We ran r²SCAN shifted to the HSE06 gap on orthorhombic potassium copper hafnium sulfide (KCuHfS3) (space group Cmcm) and found that its long-wavelength refractive index is 2.54, its optical dielectric constant is 6.45, its refractive index n (λ = 589 nm) is 2.77, its birefringence in the long-wavelength limit is 0.360, its double refraction for 589 nm light is 0.511 and its direct absorption edge (α = 1 μm⁻¹) is 1.71 eV. We ran r²SCAN shifted to the HSE06 gap on Ba2Y2Ge4O13 (space group C2/c) and found that its long-wavelength refractive index is 1.80, its optical dielectric constant is 3.23, its refractive index n (λ = 589 nm) is 1.82, its birefringence in the long-wavelength limit is 0.036, its double refraction for 589 nm light is 0.037 and its Abbe number (ν_d) is 51. When Pd(SO4)2·2H2O (space group P21/c) is calculated with r²SCAN+rVV10 shifted to the HSE06 gap, the long-wavelength refractive index is 2.07, the optical dielectric constant is 4.27, the refractive index n (λ = 589 nm) is 2.24, the birefringence in the long-wavelength limit is 0.189, the double refraction for 589 nm light is 0.288 and the Abbe number (ν_d) is 6.4. When TlFeF6 (space group P-31c) is calculated with r²SCAN+U shifted to the HSE06 gap, the long-wavelength refractive index is 1.62, the optical dielectric constant is 2.64, the refractive index n (λ = 589 nm) is 1.65, the birefringence in the long-wavelength limit is 0.022, the double refraction for 589 nm light is 0.025 and the Abbe number (ν_d) is 32.